DFT results

Compound & Space group & Case & Method & Remark & Result \\
\hline
Ga$_{2}$MnSbO$_{8}$ & Cmmm, No. 65 & pressurized to 5 GPa & r2SCAN+rVV10 & - & density of states within about 0.4 eV of the Fermi energy 0.244 states/eV per atom; degree of spin polarisation around E$_{F}$ 74.52 %; maximum site-projected spin moment 2.373 μB \\
Au8Cd3 & C2/m & on the lattice of Au8Ag3 & optB86b-vdW & - & density of states within about 0.4 eV of the Fermi energy 0.283 states/eV per atom \\
Nb$_{5}$TaP$_{6}$ & Amm2, No. 38 & -3% biaxial strain parallel to (100), zero out-of-plane strain & DFT-PBEsol & - & density of states within about 0.4 eV of the Fermi energy 0.274 states/eV per atom; total energy per atom referenced to zero strain 39.11 meV per atom; mean in-plane stress σ$_{∥}$ (positive = tensile) -14.05 GPa \\
AlIrO$_{4}$ & I4$_{1}$md, No. 109 & pressurized to 7.5 GPa & DFT-r2SCAN & - & density of states within about 0.4 eV of the Fermi energy 0.289 states/eV per atom \\
PdCo$_{2}$Se$_{4}$ & P1, No. 1 & P1-ordered & r2SCAN+rVV10 & - & density of states within about 0.4 eV of the Fermi energy 0.494 states/eV per atom \\
Ti$_{2}$CN & P-3m1, No. 164 & P-3m1 atomic arrangement with 33% mixed pairs & TPSS & - & density of states within about 0.4 eV of the Fermi energy 0.321 states/eV per atom \\
Sn$_{3}$Ir$_{2}$La$_{9}$ & P-3m1, No. 164 & - & vdW-DF-cx & - & density of states within about 0.4 eV of the Fermi energy 0.972 states/eV per atom \\
SrCa7Ni4 & P1 & +3% biaxial strain in the (100) plane & r2SCAN+rVV10 & - & density of states within about 0.4 eV of the Fermi energy 0.804 states/eV per atom \\
Ni$_{2}$CoRuSi$_{8}$ & R-3m, No. 166 & pressurized to 9 GPa & DFT-HSE06 & - & density of states within about 0.4 eV of the Fermi energy 0.195 states/eV per atom \\
Ti$_{3}$C$_{2}$Si MAX phase & - & pressurized to 3 GPa & r2SCAN+rVV10 & - & density of states within about 0.4 eV of the Fermi energy 0.295 states/eV per atom \\
Zr2FeAl3 & R-3m & spins parallel & DFT-r2SCAN & - & density of states within about 0.4 eV of the Fermi energy 0.711 states/eV per atom; degree of spin polarisation around E$_{F}$ 7.03 %; maximum site-projected spin moment 2.576 μB \\
HgEu & Pm-3m, No. 221 & - & N12 & - & density of states within about 0.4 eV of the Fermi energy 1.929 states/eV per atom; degree of spin polarisation around E$_{F}$ 70.37 %; maximum site-projected spin moment 6.670 μB \\
Ti8MoWRh6 & I4/mmm, No. 139 & - & DFT-PBEsol & - & density of states within about 0.4 eV of the Fermi energy 0.924 states/eV per atom \\
Al$_{5}$Rh$_{2}$Ni$_{2}$Si$_{3}$ & Fmm2, No. 42 & - & DFT-PBEsol & - & density of states within about 0.4 eV of the Fermi energy 0.402 states/eV per atom \\
TiWSSe$_{3}$ & C2/m, No. 12 & pressurized to 1 GPa & rev-vdW-DF2 & - & density of states within about 0.4 eV of the Fermi energy 0.616 states/eV per atom \\
W$_{3}$TaS$_{4}$Se$_{4}$ & Imm2, No. 44 & -2.4% biaxial strain parallel to (010), zero out-of-plane strain & r2SCAN+D3(BJ) & - & density of states within about 0.4 eV of the Fermi energy 0.304 states/eV per atom; total energy per atom referenced to zero strain 19.79 meV per atom; mean in-plane stress σ$_{∥}$ (positive = tensile) -6.871 GPa \\
PdCoFe$_{10}$ & C2/m, No. 12 & -2% uniaxial strain parallel to [010] & DFT-PBEsol & - & density of states within about 0.4 eV of the Fermi energy 0.867 states/eV per atom; degree of spin polarisation around E$_{F}$ -5.50 %; maximum site-projected spin moment 2.697 μB; total energy per atom referenced to zero strain 2.418 meV per atom; uniaxial tensile stress (negative in compression) -3.433 GPa \\
HgCdSe$_{2}$ & P4/mmm, No. 123 & - & TM & - & density of states within about 0.4 eV of the Fermi energy 0.290 states/eV per atom \\
GaCr & Pm-3m, No. 221 & - & DFT-r2SCAN & - & density of states within about 0.4 eV of the Fermi energy 0.357 states/eV per atom; maximum site-projected spin moment 3.659 μB \\
Ti$_{4}$ZrSe$_{10}$ & P-3m1, No. 164 & pressurized to 4 GPa & optB86b-vdW & - & density of states within about 0.4 eV of the Fermi energy 0.368 states/eV per atom \\
CuZn$_{3}$Co$_{4}$V$_{4}$ & I4mm, No. 107 & keeping the V$_{4}$Ru$_{4}$Zn$_{3}$Cu lattice & DFT-r2SCAN & doubtful & density of states within about 0.4 eV of the Fermi energy 0.686 states/eV per atom; degree of spin polarisation around E$_{F}$ -6.88 %; maximum site-projected spin moment 1.335 μB \\
Sn$_{2}$InPd$_{9}$ & P4/mmm, No. 123 & - & DFT-PBEsol & - & density of states within about 0.4 eV of the Fermi energy 0.625 states/eV per atom \\
CdGe$_{3}$Zn$_{2}$O$_{6}$ & Cmm2, No. 35 & - & vdW-DF-cx & - & density of states within about 0.4 eV of the Fermi energy 0.220 states/eV per atom \\
Ru2NiCuAl2 & P4mm & +1% uniaxial strain along [100] & DFT-r2SCAN & - & density of states within about 0.4 eV of the Fermi energy 0.819 states/eV per atom; total energy per atom referenced to zero strain 0.499 meV per atom; uniaxial tensile stress (negative in compression) 1.407 GPa \\
Sr3Ta2TiO9 & P-3m1 & -1.6% uniaxial strain along [11-20] & DFT-r2SCAN & - & density of states within about 0.4 eV of the Fermi energy 0.228 states/eV per atom; total energy per atom referenced to zero strain 2.452 meV per atom; uniaxial tensile stress (negative in compression) -3.867 GPa \\
CdLa$_{3}$O$_{4}$ & R-3m, No. 166 & using the Cm3CdO4 cell parameters & LDA+U & - & density of states within about 0.4 eV of the Fermi energy 0.328 states/eV per atom \\
AlV$_{3}$N$_{2}$ & P6$_{3}$/mmc, No. 194 & - & MS0 & - & density of states within about 0.4 eV of the Fermi energy 0.809 states/eV per atom \\
Ni$_{6}$PdPt$_{2}$Ru$_{3}$ & Pmm2, No. 25 & - & N12 & - & density of states within about 0.4 eV of the Fermi energy 1.691 states/eV per atom \\
Co$_{4}$Sc$_{5}$Sb & P4/mmm, No. 123 & spin polarisation off & DFT (LDA) & - & density of states within about 0.4 eV of the Fermi energy 0.587 states/eV per atom \\
Nb4Al2BC & P312 & - & OFR2 & - & density of states within about 0.4 eV of the Fermi energy 0.356 states/eV per atom \\
AgSr$_{8}$N$_{4}$ & R-3m, No. 166 & - & optPBE-vdW & - & density of states within about 0.4 eV of the Fermi energy 0.274 states/eV per atom \\
Ru$_{5}$Fe$_{3}$ & P2/m, No. 10 & - & DFT-PBEsol & - & density of states within about 0.4 eV of the Fermi energy 1.201 states/eV per atom; maximum site-projected spin moment 1.713 μB \\